Simulation summary

formula	symmetry	case	theory	remark	result
2H delafossite silver aluminate	-	(0001) in-plane biaxial strain of +1.5%	GGA-PBEsol	-	electron effective mass m* 0.50 m0
BaSrNb₂O₆	P4/mmm, #123	-	MACE-MPA-0 (machine-learned potential)	-	K_0 163 GPa
LiGaBr4	-	sheet	GGA-PBEsol	-	calculated band gap 2.07 eV
TaNbC2	Cm	-	TPSS	-	electronic DOS in a window of about ±0.4 eV centered on the Fermi energy 0.332 states/eV per atom
WMoSe₄	-	two-dimensional (2D) nanosheet, +1.5% uniaxial strain along the shortest lattice vector	GFN1-xTB (tight binding)	-	electron effective mass m* 0.56 m0
CuFeOS	P4/nmm	-	rev-vdW-DF2	-	calculated band gap 0.00 eV
zinc tin nitride	P3m1, #156	-	GGA-PBEsol	-	atomic volume 13.4 Å^3/atom
Li₇TaO₆	R3, #146	uniaxially strained by +0.75% along [11̄00]	GGA-PBEsol	doubtful	electron effective mass m* 2.48 m0
FePtCo	P3m1, #156	-	PET-OMat-S (machine-learned potential)	-	elastic stiffness c11 282.4 GPa; elastic stiffness c12 115.6 GPa; elastic stiffness c13 132.1 GPa; elastic stiffness c33 318.4 GPa; elastic stiffness c44 4.83 GPa
TaW₃	Ama2, #40	-	EAM (force field)	-	isotropic shear modulus μ (Hill approximation) 110.1 GPa; VRH Young's modulus 286.7 GPa
Mo2SSe3	-	sheet, -1.5% biaxial strain in its plane	GFN1-xTB (tight binding)	-	calculated smallest direct gap 1.518 eV
KCuH₃	I4/mcm, #140	uniaxial strain ∥ [110]: +2.4%, transverse dimensions constant	PET-OMat-S+D3(BJ) (machine-learned potential)	-	strain energy 0.816 meV/atom; applied uniaxial stress (σ > 0 for tension) 0.950 GPa